With PET-MAD-S 1.6 (machine-learned potential), we obtain for Ca6PAs3 [R-3m, #166] a second-order elastic constant C44 of 23.00 GPa.

Calculations on GaInY2S6 [P-6m2, #187] (pressurized to 4.5 GPa) with r2SCAN yield a mean atomic volume of 22.5 Å3/atom.

With rev-vdW-DF2, we obtain for CdSn3O4 [C2/m, #12] (remark: doubtful) a direction-averaged hole mass mh (harmonic mean) of 0.853 m_e.

With PBEsol, we obtain for Sn2LaRbO6 [P4/mmm, #123] (+1.5% isotropic strain within the (100) plane) a mean atomic volume of 13.8 Å3/atom.